Computed values

CdHgSTe (R3m), Se_Te defect, site fraction 1/7; r²SCAN (remark: doubtful: it includes the strain energy of another functional's geometry); substitution energy E_sub: -0.46 eV